formula  system  functional  Re–ligand phenolic O Wiberg bond index  Wiberg bond order from Re to the ligand's phenolic OH  min. Wiberg BO for Re–O(oxo)  highest WBI among the Re–oxo bonds  Re–OH2 Wiberg bond index
uncharged aqueous species [ReO₃(C₆H₅O₂)(H₂O)]  distorted octahedral, singlet, ligand bound by 1 phenolic O and 1 phenolic OH, protonated at coordinated phenolic O; ligand, in any protonation state: catecholate  ωB97M-V/SMD//B3LYP-D4 with no outer waters  0.58  0.18  1.48  1.57  0.19